Simulation summary

the first transition state in the aqueous cleavage of the Ga-O bond of Ga(OH)F(H2O)-OGa(OH)2(H2O) (a cluster model of Ga2O3) by HCl, 3 further explicit waters, etchant at 1 mol/L, its parts already together, a path on which the metal first binds the new group; at this point: Ga-Cl forms / B3LYP-D4/C-PCM / Ga-O distance (bond to the leaving group) 1.899 Å / magnitude of the imaginary frequency 42 cm-1 / Ga-Cl distance (forming bond) 3.159 Å / angle between the forming bond and the bond to the leaving group 68 degrees
gas-phase dissociative ionization e⁻ + BCl(OiPr) → B(OiPr)⁺ + Cl + 2 e⁻ / PBE0-D3(BJ)//ωB97X-D3(BJ) (remark: not checked against measurements) / thermochemical threshold energy at 0 K 11.82 eV
step from cyclo[CCCH2CH2CCCH2CH]* and O* (initial state) to cyclo[CCCH2CHCCCHCH2]* and OH* (final state) on the Ir(211) facet / harmonic transition-state theory on r²SCAN+rVV10//rev-vdW-DF2 (remark: the same calculation in rev-vdW-DF2 missed its lab check on barriers) / log10 of the forward rate constant in s⁻¹ (200 °C, per site at unit coverages) -4.1 / log10 of the forward rate constant in s⁻¹ (300 °C, per site at unit coverages) -1.1 / log10 of the forward rate constant in s⁻¹ (400 °C, per site at unit coverages) 1.1 / log10 of the backward rate constant in s⁻¹ (300 °C, per site at unit coverages) -1.0
beta-Ga2O3 (C2/m), F on O's site next to N on O's site, in its lowest form at each charge / DFT-HSE06 (remark: the supercell may bias an open shell's anisotropy; not checked against measurements) / lowest principal value of the elastic dipole (positive if it expands the crystal) (charge +1, Fermi level at the valence band top) 2.2 eV / middle principal value of the elastic dipole (positive if it expands the crystal) (charge +1, Fermi level at the valence band top) 3.7 eV / highest principal value of the elastic dipole (positive if it expands the crystal) (charge +1, Fermi level at the valence band top) 7.2 eV